Computed values

* 2H-AgNiO2 in P63/mmc: r²SCAN spectral width of the hyperbolic region 0.23 eV, C*_ab 7, lightness index L* 62, CIELAB a* 0.00, b* value -7, smallest principal plasma frequency ħω_p 2.05 eV
* Pt₅Zn₃ in Cmmm: r²SCAN spectral width of the hyperbolic region 0.00 eV, C*_ab 1, lightness index L* 82, CIELAB a* 0.00, b* value -1, smallest principal plasma frequency ħω_p 4.87 eV
* Ba₂IrSiC₆ in P6̄m2: r²SCAN spectral width of the hyperbolic region 0.24 eV, C*_ab 14, lightness index L* 70, CIELAB a* 14, b* value 0.00, smallest principal plasma frequency ħω_p 1.35 eV
* RbCd₄Bi₂As in R3̄m: r2SCAN+rVV10 spectral width of the hyperbolic region 0.00 eV, C*_ab 6, lightness index L* 70, CIELAB a* 0.00, b* value -6, smallest principal plasma frequency ħω_p 0.70 eV
* Ba₂Hg₂Zn in Immm: r2SCAN+rVV10 spectral width of the hyperbolic region 0.00 eV, C*_ab 18, lightness index L* 82, CIELAB a* -1, b* value 18, smallest principal plasma frequency ħω_p 2.35 eV
* Sr3CaPd in Pm-3m: r²SCAN spectral width of the hyperbolic region 0.00 eV, C*_ab 16, lightness index L* 83, CIELAB a* 10, b* value 13, smallest principal plasma frequency ħω_p 3.03 eV
* L10 TiGa: r²SCAN spectral width of the hyperbolic region 0.00 eV, C*_ab 2, lightness index L* 74, CIELAB a* 1, b* value 1, smallest principal plasma frequency ħω_p 4.42 eV
* Ca₃PtN in Cmcm: r2SCAN+rVV10 spectral width of the hyperbolic region 0.00 eV, C*_ab 7, lightness index L* 62, CIELAB a* -4, b* value -6, smallest principal plasma frequency ħω_p 2.42 eV
* NaTl₂GaSb₂ in Ibam: r2SCAN+rVV10 spectral width of the hyperbolic region 0.00 eV, C*_ab 3, lightness index L* 79, CIELAB a* -1, b* value -3, smallest principal plasma frequency ħω_p 2.02 eV
* YRh₄B in P6/mmm: r²SCAN spectral width of the hyperbolic region 0.00 eV, C*_ab 3, lightness index L* 82, CIELAB a* 2, b* value -2, smallest principal plasma frequency ħω_p 3.89 eV
* Li₂Sr₅O₅ in R3m: r²SCAN spectral width of the hyperbolic region 0.33 eV, C*_ab 17, lightness index L* 36, CIELAB a* -16, b* value 6, planar-surface α_s 82 %
* hafnium tritelluride in C2/m: r²SCAN spectral width of the hyperbolic region 0.79 eV, C*_ab 4, lightness index L* 73, CIELAB a* -3, b* value 1, smallest principal plasma frequency ħω_p 0.33 eV
* Ni12Zn2P7 in R-3: r²SCAN spectral width of the hyperbolic region 0.00 eV, C*_ab 7, lightness index L* 72, CIELAB a* 0.00, b* value 7, smallest principal plasma frequency ħω_p 4.18 eV
* Th₂CTe in R3̄m: r²SCAN spectral width of the hyperbolic region 0.00 eV, C*_ab 8, lightness index L* 62, CIELAB a* 6, b* value -5, planar-surface α_s 53 %
* Pd₂Cu₂Zn₃Sn in R3̄m: r2SCAN+rVV10 spectral width of the hyperbolic region 0.00 eV, C*_ab 18, lightness index L* 78, CIELAB a* 13, b* value 13, smallest principal plasma frequency ħω_p 7.76 eV
* LuMg₂Ni in Cmcm: r²SCAN spectral width of the hyperbolic region 0.00 eV, C*_ab 3, lightness index L* 87, CIELAB a* 0.00, b* value 3, smallest principal plasma frequency ħω_p 3.16 eV